Within hybrid DFT (HSE06), the (001) surface of titanium zinc oxide Ti$_2$ZnO (space group Cmcm, No. 63) (thickness t = 6.2 Å) is found to have a calculated band gap of 0.00 eV.
Within DFT (r2SCAN), a W atom occupying a Mo lattice site (site 3 of 4) in TaMo$_3$ intermetallic (space group P$\bar{1}$, No. 2) (substitution level 1/24) is found to have a near-Fermi-level density of states (DOS, window half-width ≈ 0.4 eV) of 0.461 states/eV per atom.
A Ni atom occupying an Au lattice site in NbAu$_2$ intermetallic (space group P6/mmm, No. 191) (substitution level 1/18) was studied in DFT (r2SCAN), where its substitutional energy equals -0.17 eV.
Within SG4, the (010) surface of B3NPAs (space group Cm) (4.4 Å film) is found to have a valence band maximum below the vacuum level of 5.22 eV.
Within r2SCAN+D3(BJ), a neutral Ta vacancy in HfTa2SnSe8 (space group P2/m) (36-atom cell) is found to have an average outward displacement of the defect's nearest neighbors of 0.137 angstrom and a maximum host-atom displacement of 0.495 angstrom.
Within DFT (LDA), ZrS3 (space group P21/m) is found to have a calculated band gap of 0.95 eV. When it is measured, the optical gap is 2.08 eV (ZrSe3 type, single crystal, indirect exciton gap, E perpendicular to b, optical absorption).
La substituting for Ba in BaRh3Ge2 (space group P6/mmm) (1 in 6) was studied in TPSS (remark: doubtful: it includes the strain energy of another functional's geometry), where its substitutional energy equals -1.09 eV.
Within DFT (PBEsol), a neutral Ge vacancy (next to 1 Si and 3 Sn) in ordered Sn$_{0.5}$Si$_{0.125}$Ge$_{0.375}$ (space group Pm, No. 6) (32-site supercell, all Δμ = 0 relative to the elemental phases) (remark: doubtful: a label or description may not fit the structure that was computed) is found to have an E$_{form}$ of 0.38 eV.